Formula; Space group; System; Method; D(E) averaged from about 0.2 eV below to about 0.2 eV above EF [states/eV per atom]
AlAu₂Pd₃; Cmmm, orthorhombic; (010) facet, 18.6 Å film; r2SCAN+SOC; 0.287